Simulation summary

Q: What does r2SCAN+rVV10 give for La2YScBi4 (P2/m, monoclinic)?
A: The permittivity at 633 nm (ε1) is 9.5 and the permittivity at 633 nm (ε2) is 14.